Within r²SCAN, MgWMoN$_4$ (magnesium tungsten molybdenum nitride) (space group P2/m) is found to have a volume of 9.6 Å³/atom. Within r²SCAN+rVV10, Bi2Ta3Te5 (space group I-43m) is found to have a volume of 24.5 Å³/atom. Within r²SCAN, PrScPt$_4$ intermetallic (space group F$\bar{4}$3m) is found to have a density of 14.39 g/cm³, an energy above competing phases of 124 meV/atom and a states at Fermi level of 0.44 per eV per atom. LaSnS (lanthanum tin sulfide) (space group P4/nmm) was studied in r²SCAN+rVV10, where its volume equals 26.5 Å³/atom.